Simulation summary

According to r2SCAN+rVV10, a S adatom on Au(111) (remark: this method missed its lab check on barriers) has an activation energy for adatom hopping along the easiest direction of 0.474 eV.
At the TASK on r2SCAN geometries level, Mn-doped InGaZnO4 (R3m, 11.1% of In sites substituted, 1.4×10²¹ cm⁻³) (crystal with Ga and Zn in separate layers, periodic array of neutral dopants, at the undoped r2SCAN lattice, no spin-orbit coupling) (remark: not checked against measurements; other states lie between the host-like edges) shows a calculated gap between occupied and unoccupied bands of the doped supercell at the sampled k-points of 0.849 eV.
At the DFT (r2SCAN) level, arsenic on the gallium site near the interface of Al2O3 on cation-terminated In0.5Ga0.5As(001) (3.1 Å into the In0.5Ga0.5As from interface 1, the upper cation-terminated (001) face of In0.5Ga0.5As against Al2O3, at a site bonded to 4 As) (remark: one site in one model; shallow levels aren't counted) shows a sole stable charge state within the In0.5Ga0.5As band gap of 1 e.
According to hybrid DFT (HSE06), the point defect Hg_Si in alpha-quartz silicon(IV) oxide (space group P3_221) (charge +1, spin 3/2, about C1 symmetry, nucleus: Si with 4 O at 1.59 to 1.69 Å, 3.96 Å from the atom with the most spin) (remark: a lower, rearranged state exists; the ground state is unsure; the isotropic part lacks core polarization) has a ²⁹Si isotropic hf coupling (Axx + Ayy + Azz)/3 of 9.54 MHz and a ²⁹Si dipolar hyperfine coupling T (A∥ = a_iso + 2T) of -0.29 MHz.
At the hybrid DFT (HSE06) level, the F_O–Al_Hf pair in hafnium zirconate (space group Pc) (polar orthorhombic phase, Hf and Zr in alternate (001) planes, charge +1, spin 1/2, on the O site with 2 Hf and 1 Zr at a mean 2.11 Å, about C1 symmetry, nucleus: O with 1 Al at 1.96 Å, 1 Zr at 2.43 Å and 1 Hf at 2.46 Å, with the most spin) (remark: a lower, rearranged state exists) shows a ¹⁷O principal hyperfine coupling constant (smallest in magnitude) of 76.4 MHz, a ¹⁷O principal hyperfine coupling constant (middle by magnitude) of 76.6 MHz, a largest-magnitude principal value of the ¹⁷O hyperfine tensor of -315 MHz and a core spin-polarisation contribution to A_iso(¹⁷O) of 112 MHz.
According to r2SCAN+rVV10, the etch step (*N)2(*NH)Si(OH) + HF(g) + NH3(g) → (*N)(*NH)SiF(OH) + *NH + NH3(g) (HF breaking the Si-N back bond (to *N), with NH3 as the proton's relay) on (0001) face of beta-Si3N4 carrying 6.0 OH and 6.0 NH groups per square nanometer (1.50 nm² cell) (remark: the surface is metastable, as it has a lower form) has a change in zero-point energy from isolated reactants to isolated products of 0.10 eV.
At the rev-vdW-DF2 on r2SCAN+rVV10 geometries level, 1T-SnS2 monolayer, free-standing, with one top-side S point vacancy and one Zr atom (remark: not checked against measurements; may not be converged; the highest hop lies on one face, not in the crossing; a lower state that displaces an atom of the sheet isn't counted) shows a barrier to cross the sheet from its most stable binding site of 2.64 eV.
At the DFT (r2SCAN) level, the Ga_Zr–Al_Zr pair in monoclinic zirconium(IV) oxide (charge 0) shows a Bader effective charge of an individual O atom at a distance of 3.1 Å from the defect center of -1.30 e, a q_Bader(O) averaged over 2 atoms 3.2 Å from the defect center of -1.36 e, a Bader effective charge of an individual Zr atom at a distance of 3.2 Å from the defect center of 2.65 e, a Bader effective charge of an individual O atom at a distance of 3.8 Å from the defect center of -1.34 e, a Bader effective charge of an individual O atom at a distance of 3.9 Å from the defect center of -1.45 e and a Bader effective charge of an individual Zr atom at a distance of 4.1 Å from the defect center of 2.66 e.
At the r2SCAN+rVV10 level, the band of the C-O stretch of CO bonded to Ru (mixed with the C-O stretch of CO bonded to W; one mode per cell) at the reacting site after the step W(CO)6 → W(CO)5* + CO* on bare Ru(0001) (1.0 nm² cell) (remark: not checked against measurements; the product may have lower forms) shows a per-cell infrared absorption intensity for light polarized normal to the surface of 11 km/mol.
At the r2SCAN+rVV10 level, a shorted FeCAP made of (001)-oriented Pca21 Hf0.5Zr0.5O2 and Ta(110) electrodes (8 cation planes thick, ordered alloy, bcc Ta strained to fit the film, abrupt single-domain model, polarization counted from cubic fluorite) (remark: not checked against measurements) shows an out-of-plane electric field E_film (negative if opposed to the polarization P) of 3.3 MV/cm.
According to PBE0-D3(BJ) on r2SCAN+rVV10 geometries, the reaction Y-O + H2 → Y-H + H-O of one molecule with one Y-O bond in non-crystalline Y2O3 (at one 2.28 Å bond picked for a low product, with the attacked Y bonded to 6 O, and the leaving O to 4 Y at angles of 89°, 100° and 134° to the bond) (remark: a learned potential made the glass) has a calculated band gap Eg at Γ of the pristine host (no molecule present) of 6.05 eV and a calculated Γ-point band gap of the supercell in the pre-reaction complex of 6.21 eV.
According to r2SCAN+rVV10, a surface Co atom (bonded to H and 9 Co, and to Si of the adsorbate; 0.1 Å above the adsorbate-free surface's top heavy atom; one of 2 alike) beside the adsorbed product of the step SiH3(NiPr2) → SiH3* + NiPr2* on adsorbate-free Co (0001) facet (coverage 1.19 per nm²) (remark: the product may have lower forms) has a d(Co–H) of 1.65 Å, a smallest bond length d(Co–Co) of 2.43 Å, a max. Co-Co bond distance of 2.58 Å and a Co–Si bond length to the adsorbate of 2.27 Å.